First-principles data

1. Zr4Rh4SbAs3 (P-43m), -0.75% uniaxial strain along [001]: DFT-PBEsol (remark: doubtful) electron effective mass 0.32 m₀
2. In8AlGaAs10 (No. 8): DFT-r2SCAN heat of formation -0.41 eV atom⁻¹
3. GeSiC2 (No. 160), at 4.5 gigapascals: r²SCAN+rVV10 unit-cell parameter a 2.876 Å, unit-cell parameter c 38.42 Å, ρ_calc 4.515 g cm⁻³, average nearest-neighbor distance 1.828 Å, shortest center-to-vertex distance in the C coordination polyhedron 1.495 Å, largest C–ligand distance in the first coordination shell 1.868 Å
4. V2Sn3Te10 (No. 12): r²SCAN+D3(BJ) near-Fermi-level density of states (DOS, window half-width ≈ 0.4 eV) 0.560 states/eV per atom, spin polarization near the Fermi level 20.16 %, largest single-site spin moment (m_max) 1.860 μB
5. RaPtCl6 (No. 166): DFT-r2SCAN (remark: doubtful) electron effective mass 0.63 m₀
6. Sc4InSeS2 (No. 10): DFT-PBEsol Debye temperature ΘD from the average sound velocity 371.8 K
7. C4H6Cl10Si4 (No. 2), at 8 gigapascals: rVV10 calculated lowest direct bandgap 4.812 eV
8. Hf2CrSi2 (No. 12), magnetic ordering: ferromagnetic: r²SCAN+rVV10 total magnetic moment per atom 0.36 μB per atom
9. Ti4Mn3Pd (No. 123): SevenNet-l3i5 (machine-learned potential) second-order elastic constant C44 38.18 GPa, Poisson's ratio νH in the Hill approximation 0.362, speed of sound (longitudinal, polycrystalline) 5.457 km s⁻¹, polycrystalline transverse sound velocity 2.539 km s⁻¹, Debye temperature ΘD from the average sound velocity 353.6 K
10. Mn2Co2Ni3 (No. 65): DFT-PBEsol (remark: not the ground state) cell volume per atom 10.6 Å³/atom
11. HfAg4Zn (No. 216): PET-OMat-S (machine-learned potential) speed of sound (longitudinal, polycrystalline) 3.679 km s⁻¹, polycrystalline transverse sound velocity 1.810 km s⁻¹, Debye temperature ΘD from the average sound velocity 228.0 K
12. InNbO4 (P2/c), +1.6% uniaxial strain along [100], other dimensions held: DFT-PBEsol calculated lowest direct bandgap 3.327 eV
13. CaGeTe2 (No. 123): r²SCAN+SOC calculated lowest direct bandgap 0.686 eV
14. Rb2ZnGeSe4 (No. 125): B3LYP calculated Eg 2.70 eV
15. Cs2AuAs (No. 63): PBEsol+D3(BJ) (remark: doubtful: it relaxed to a cell whose proportions differ from the given one's by over 8%; without LO-TO splitting) highest Γ-point phonon frequency 228 cm⁻¹
16. HgPbSe2 (No. 115): DFT-PBEsol ρ_calc 7.000 g cm⁻³, average nearest-neighbor distance 2.768 Å, unit-cell parameter a 4.481 Å, unit-cell parameter c 13.37 Å, average distance from the Pb site to its 4 nearest neighbors 2.922 Å